crystal	symmetry	functional	volume [Å³ per atom]
orthorhombic GaAlNAs	Pmm2	r2SCAN	16.0